Calculated properties

With r²SCAN, we obtain for intermetallic CaY3Au2 (Pmc2_1, no. 26) a Ca 3d contribution to N(EF) in states per eV per Ca atom of 0.67, an Y 4d contribution to N(EF) in states per eV per Y atom of 1.02 and an Au 5d contribution to N(EF) in states per eV per Au atom of 0.058. Calculations on Ti10Sb6P (P-31m, no. 162) with r²SCAN yield an Im ε_inter at ħω = 0.5 eV of 66, an Im ε_inter at ħω = 0.75 eV of 47, an Im ε_inter at ħω = 1 eV of 46, an Im ε_inter at ħω = 1.25 eV of 32, an Im ε_inter at ħω = 1.5 eV of 22 and an Im ε_inter at ħω = 2 eV of 15. With r²SCAN+U, we obtain for Sr4Mn3O10 (Cmce) a magnetic moment of 0.00 μB/atom. With r²SCAN+rVV10, we obtain for Cs3PaU2Se6 (C2/m) a closest Pa–Se contact distance of 2.92 Å, a closest U–Se contact distance of 2.96 Å and a closest Cs–Se contact distance of 3.55 Å. Calculations on KAgUS3 (potassium silver uranium sulfide) (Cmcm, no. 63) with r²SCAN+rVV10 yield an effective density of states at the valence band edge at 300 K of 2.1e+20 per cm³, an energy offset ΔE to the next same-spin valence band of 0.01 eV and an energy separation between the spin-up and spin-down valence-band maxima of 1.09 eV. With r²SCAN, we obtain for intermetallic Y4CoZn3 (P4/mmm, no. 123) an Y 4d contribution to N(EF) in states per eV per Y atom of 0.95, a Co 3d contribution to N(EF) in states per eV per Co atom of 0.21 and a Zn 3d contribution to N(EF) in states per eV per Zn atom of 0.018. With r²SCAN+rVV10, we obtain for Fe4Te3Se (Cmm2, no. 35) an electron effective mass me* along the a direction of 1.7 m_e, an electron effective mass along b of 2.8 m_e and a c-axis electron effective mass of 3.9 m_e. With r²SCAN, we obtain for Rb4Mg3F10 (I4/mmm) a formation energy of -3.47 eV/atom. Calculations on HfRh5As (P4/mmm) with r²SCAN yield an As NQCC (absolute value) of 38.2 MHz and a highest ν_NQR(As) of 19.1 MHz. With r²SCAN, we obtain for BiScS3 (bismuth scandium sulfide) (R3c, no. 161) an avg. Bader charge (Bi) of 1.43 e, an avg. Bader charge (Sc) of 1.89 e and an avg. Bader charge (S) of -1.11 e. Calculations on SrNi4Sb2 (strontium nickel antimonide) (R-3m, no. 166) with r²SCAN yield a ⟨V_Bader⟩(Sr) of 20.0 Å^3, a ⟨V_Bader⟩(Ni) of 12.8 Å^3 and a ⟨V_Bader⟩(Sb) of 27.2 Å^3. With r²SCAN, we obtain for Ba3Al2N4 (C2/c) a mh* (⊥ bc plane) of 1.1 m_e, a hole effective mass along c of 1.9 m_e and a hole effective mass along the b axis of 3.4 m_e. With r²SCAN+U+rVV10, we obtain for RbMnBr3 (rubidium manganese bromide) (P6_3/mmc, no. 194) an electron density-of-states effective mass of 2.8 m_e, a Nc at 300 K of 1.2e+20 per cm³, an energy offset of the next same-spin conduction band of 0.00 eV, a mh* of 2.5 m_e, a hole DOS effective mass of 5.2 m_e and an effective density of states at the valence band edge at 300 K of 2.9e+20 per cm³. With r²SCAN, we obtain for intermetallic Sr2NiRhZn6 (Fm-3m, no. 225) a λ at the reflectance dip of 570 nm and a reflectance at the dip of 35 %. With r²SCAN, we obtain for Ca3Y3Ge4 (calcium yttrium germanide) (Amm2, no. 38) a g(EF) of 0.44 per eV per atom. With r²SCAN, we obtain for Cu4O9P2 (P-1, no. 2) a distance to the convex hull of 11 meV atom⁻¹, an E_coh of 4.73 eV/atom and a calculated density of 4.51 g/cc. Calculations on Na2K2TeS (P4mm, no. 99) with r²SCAN+rVV10 yield a principal EFG component Vzz at the Na site of 0.43 ×10²¹ V/m², a Na quadrupolar asymmetry parameter ηQ of 0.88, a Na NQCC (absolute value) of 1.09 MHz, a highest ν_NQR(Na) of 0.612 MHz, a principal EFG component Vzz at the Te site of 8.73 ×10²¹ V/m² and a Te quadrupolar asymmetry parameter ηQ of 0.00. With r²SCAN, we obtain for NiRh2S4 (Imma) a volume of 16.2 Å3/atom. Calculations on intermetallic Ti3Ru (Immm, no. 71) with r²SCAN yield a shear modulus of 81.1 GPa, a modulus of elasticity in tension of 207 GPa, a lateral contraction ratio ν of 0.28, a calculated density of 6.48 g/cc, an inverse volume compressibility of 156 GPa and a universal anisotropic index of 0.16. With r²SCAN+U, we obtain for LiLa2FeO6 (lithium lanthanum iron oxide) (R-3, no. 148) an occupation n_5d per La atom of 1.1, a barycentre of the filled part of the La 5d band referenced to the valence band edge Ev of -2.46 eV, an occupation n_4f per La atom of 0.2, a barycentre of the filled part of the La 4f band referenced to the valence band edge Ev of -1.59 eV, an occupation n_3d per Fe atom of 5.6 and a barycentre of the filled part of the Fe 3d band referenced to the valence band edge Ev of -5.34 eV. Calculations on SrRhPdGe2 (strontium rhodium palladium germanide) (P4/nmm, no. 129) with r²SCAN yield a bulk modulus of 102 GPa. Calculations on MoCr3Ga2C2 (P3m1) with r²SCAN yield a formation energy of -0.12 eV/atom. With r²SCAN, we obtain for Sr2GdTaO6 (strontium gadolinium tantalum oxide) (P2_1/c, no. 14) a closest Ta–O contact distance of 2.00 Å, a closest Gd–O contact distance of 2.28 Å and a closest Sr–O contact distance of 2.51 Å. Calculations on intermetallic Zr8NiCu3 (P4/mmm, no. 123) with r²SCAN yield a λ at the reflectance dip of 600 nm and a reflectance at the dip of 56 %.